Computed values

- Σ51 [11̄0](551) symmetrical tilt grain boundary in face-centered cubic iridium: GGA-PBEsol (remark: not checked against measurements; the cut leaves faces that lie above the crystal's plain ones) work of separation, W_sep 5.58 J m-2
- amorphous gallium-zinc oxide (2:1 Ga:Zn), O atom (bonded to 2 Ga and 1 Zn at 1.79 to 1.96 Å), defect-free, melt-quenched sample 1: HSE06 on r2SCAN geometries (remark: such values missed their lab check; a learned potential made the glass) NQCC C_Q for ¹⁷O 6.01 MHz